DFT (PBE) run on Co2NI [P-4m2] finished: mean atomic volume = 17 Å³ per atom
r2SCAN+SOC run on YLuP4C4 [P4/m] finished: theoretical band gap = 0.0 eV
DFT (PBEsol) run on Pt3Ta2Se8 [Pbam], -2% biaxial strain in the (001) plane finished: theoretical band gap = 0.6 eV
DFT (PBEsol) run on ScCd2InO5 [P6_3/mmc] (remark: without LO-TO splitting) finished: highest optical phonon frequency at Γ = 613 1/cm